Calculated properties

* K2CsAsO4(100) slab [I-42m, tetragonal], d_slab = 6.4 Å: DFT-r2SCAN surface energy 0.32 J/m2
* WCoGe [P-62m], (10-10) surface, 5.2 Å film: DFT-r2SCAN surface energy 2.37 J/m2
* AlAgZr(10-10) slab [P-62m, hexagonal], d_slab = 17.6 Å: DFT-HSE06 (remark: doubtful: it includes the strain energy of another functional's geometry) surface energy 1.91 J/m2
* CuP4(010) slab [P2_1/c, monoclinic], d_slab = 7.3 Å: DFT-PBEsol surface energy 0.68 J/m2